Calculated properties

Calculations on the 10 O atoms (those within 4 Å of the defect) at an O vacancy (charge +2; the missing O was bonded to 1 In, 1 Ga and 2 Zn; nearest metals Zn at 2.1 Å, In at 2.2 Å, Zn at 2.3 Å, Ga at 2.6 Å and Ga at 3.6 Å) in amorphous InGaZnO4 (cooled at 3 K/ps) with DFT (r2SCAN) (remark: not checked against measurements; a learned potential made the glass; includes a lasting rearrangement of the glass; without the cell's charged background, about 0.2 eV higher per unit of positive charge) yield an average initial-state O 1s BE shift vs. the same atoms in the defect-free cell of 0.05 eV.

Calculations on the 11 non-hydroxyl O atoms (those within 4 Å of the defect) at interstitial H (charge +1; as a hydroxyl; nearest metals In at 2.5 Å, Zn at 2.7 Å, In at 2.8 Å, Ga at 2.9 Å and In at 3.1 Å) in amorphous indium gallium zinc oxide with an atomic ratio of In:Ga:Zn = 2:1:2 with DFT (r2SCAN) (remark: not checked against measurements; a learned potential made the glass; without the cell's charged background, about 0.2 eV higher per unit of positive charge) yield an average initial-state O 1s BE shift vs. the same atoms in the defect-free cell of 0.10 eV.